First-principles data

1. Si, Au–C complex (Au_Si–C_i), charge 0, spin 3/2, about Cs symmetry, nucleus: Si with 4 Si at 2.34 to 2.36 Å, 3.2 Å from the atom with the most spin, mean of 2 alike: DFT-HSE06 (remark: a state with opposed spins is lower; the ground state is unsure) site spin magnetisation (Voronoi-cell integration) 0.034 electrons, local s-channel spin population (PAW-sphere projection) 0.004 electrons, l = 1 component of the spin population in the atom's PAW sphere 0.012 electrons, integrated d spin density inside the atomic PAW sphere 0.002 electrons
2. 4H-SiC, substitutional Fe on the Si site, 4H polytype, charge +1, spin 3/2, on the hexagonal site of Si, about C3v symmetry, nucleus: C with 4 Si at 1.88 to 1.90 Å, 4.77 Å from the atom with the most spin, mean of 3 alike: r2SCAN on HSE06 geometries (remark: the ground state is unsure) site spin magnetisation (Voronoi-cell integration) 0.001 electrons
3. rutile TiO2 (space group P42/mnm), interstitial H next to interstitial H, charge 0, spin 1, about C1 symmetry, nucleus: O with 3 Ti at 1.87 to 2.03 Å, 5.85 Å from the atom with the most spin: r2SCAN on HSE06 geometries site spin magnetisation (Voronoi-cell integration) 0.010 electrons
4. baddeleyite (ZrO2), F–H complex (F_O–H_i), charge +1, spin 1/2, on the O site with 3 Zr at a mean 2.09 Å, about C1 symmetry, nucleus: Zr with 7 O at 2.07 to 2.31 Å, 3.31 Å from the atom with the most spin: r2SCAN on HSE06 geometries (remark: this charge is never the stable one) site spin magnetisation (Voronoi-cell integration) 0.059 electrons
5. β-Si3N4 (space group P63/m), B on Si's site next to P on Si's site, charge +1, spin 1/2, about C1 symmetry, nucleus: Si with 4 N at 1.71 to 1.82 Å, 1.82 Å from the atom with the most spin: DD-PBE0 on HSE06 geometries site spin magnetisation (Voronoi-cell integration) 0.001 electrons
6. low quartz (SiO2), As–Mg complex (As_Si–Mg_Si), charge 0, spin 1/2, about C1 symmetry, nucleus: Si with 4 O at 1.61 to 1.63 Å, 3.77 Å from the atom with the most spin: PBEsol on HSE06 geometries (remark: HSE06, which gave the structure, may spread the hole too far) site spin magnetisation (Voronoi-cell integration) 0.002 electrons
7. monoclinic HfO2, C interstitial defect, charge -1, spin 1/2, about C1 symmetry, nucleus: C with 1 O at 1.43 Å and 3 Hf at 2.17 to 2.51 Å, part of the defect and with the most spin: r2SCAN on HSE06 geometries (remark: this charge is never the stable one) site spin magnetisation (Voronoi-cell integration) 0.590 electrons
8. bixbyite Y2O3, H interstitial defect, charge 0, spin 1/2, about C3 symmetry, nucleus: Y with 6 O at 2.25 to 2.33 Å, 4.2 Å from the atom with the most spin, mean of 3 alike: PBEsol on HSE06 geometries (remark: this charge is never the stable one) site spin magnetisation (Voronoi-cell integration) 0.001 electrons
9. tetragonal SrTiO3 (space group I4/mcm), Cu on Ti's site, charge -1, spin 1, about C1 symmetry, nucleus: Cu with 6 O at 1.97 to 2.00 Å, part of the defect and with the most spin: DD-PBE0 on HSE06 geometries (remark: some of the distortion may be the host's own) site spin magnetisation (Voronoi-cell integration) 1.048 electrons
10. zinc-blende SiGe, B–vacancy complex (B_Si–V_Si), an ordered alloy, charge -1, spin 1, about Cs symmetry, nucleus: Ge with 3 Si at 2.42 to 2.43 Å, 3.54 Å from the atom with the most spin, mean of 2 alike: PBEsol on HSE06 geometries site spin magnetisation (Voronoi-cell integration) 0.240 electrons
11. rutile SnO2 (space group P42/mnm), substitutional Al on the Sn site, charge +1, spin 1, about C1 symmetry, nucleus: Sn with 6 O at 2.06 to 2.08 Å, 4.67 Å from the atom with the most spin: DD-PBE0 on HSE06 geometries site spin magnetisation (Voronoi-cell integration) 0.000 electrons
12. GaN, Fe–H complex (Fe_Ga–H_i), charge +1, spin 5/2, about C3v symmetry, nucleus: Fe with 4 N at 1.91 to 2.21 Å, 1 H at 2.04 Å and 3 Ga at 2.65 Å, part of the defect and with the most spin: PBEsol on HSE06 geometries site spin magnetisation (Voronoi-cell integration) 3.642 electrons